Simulation summary

When a Cl atom (bonded to W; one of 4 alike) of intact adsorbed WOCl4 on a-Al2O3 (7.2 OH/nm²) (surface concentration Γ = 0.90 nm⁻²) is calculated with PBEsol ΔSCF on r2SCAN+rVV10 geometries (remark: its lab check passed, but had no case like this; one small patch, and a learned potential made the glass; the surface is metastable, as it has a lower form; a bond of the surface opens), the core-level Cl 2p3/2 binding energy (from the vacuum level of the adsorbate-free surface, calibrated to one measured line) is 204.10 eV. We ran HISS on the Cl_O defect in a-In-Ga-Zn-O with a cation ratio of In:Ga:Zn = 3:2:1 (O site, d(O–Ga) = 1.86, 1.95 Å and d(O–In) = 2.15 Å in the pristine structure, EF = E_CBM, chemical potentials from ½Cl2 and ½O2) (remark: a learned potential made the glass; not checked against measurements; one site in one model; includes a lasting rearrangement of the glass) and found that its formation energy (charge +1) is 1.24 eV and its formation energy (charge -1) is 3.05 eV.